Simulation summary

We ran DFT (r2SCAN) on Nb₂Ti₄Cu₃ (P3̄m1) and found that its near-Fermi-level density of states (DOS, window half-width ≈ 0.2 eV) is 0.839 states/eV per atom.
When Zr₄PtCu (I422) is calculated with DFT (LDA), the near-Fermi-level density of states (DOS, window half-width ≈ 0.2 eV) is 1.127 states/eV per atom.
We ran OFR2 on Ta₂SiSeTe (P3m1) (+1% uniaxial strain along [1-100]) and found that its near-Fermi-level density of states (DOS, window half-width ≈ 0.2 eV) is 0.275 states/eV per atom.
When CoPd₂ (C2/m) (no spin) is calculated with DFT (PBEsol), the near-Fermi-level density of states (DOS, window half-width ≈ 0.2 eV) is 2.539 states/eV per atom and the E − E(FM start) is 484.6 meV per Co atom.
We ran DFT (PBEsol) on LaFeAl₂O₆ (P4/mmm) (remark: not the ground state) and found that its near-Fermi-level density of states (DOS, window half-width ≈ 0.2 eV) is 0.135 states/eV per atom, its near-E_F spin polarization is -83.36 % and its max. atomic spin moment m_s is 3.821 μ_B.
We ran DFT (r2SCAN) on VAl₂ (I4/mmm) (remark: not the ground state) and found that its near-Fermi-level density of states (DOS, window half-width ≈ 0.2 eV) is 0.682 states/eV per atom, its mean carrier speed at the Fermi energy is 3.343 10⁵ m/s, its near-E_F spin polarization is 25.34 %, its G_Hill is 51.78 GPa, its isotropic Young's modulus in the Voigt–Reuss–Hill (VRH) scheme is 136.4 GPa and its elastic stiffness c11 is 153.8 GPa.
When Ir3Co4Pt (P4mm) is calculated with DFT (LDA), the near-Fermi-level density of states (DOS, window half-width ≈ 0.2 eV) is 1.310 states/eV per atom, the near-E_F spin polarization is -9.72 % and the max. atomic spin moment m_s is 1.574 μ_B.
When CeIrAl₄Ga₂ (P4/mmm) (at 1.5 GPa) is calculated with hybrid DFT (HSE06), the near-Fermi-level density of states (DOS, window half-width ≈ 0.2 eV) is 0.330 states/eV per atom.